Computed values

formula	symmetry	theory	electronic permittivity
ZnTiB2O6	R-3, no. 148	r²SCAN	4.44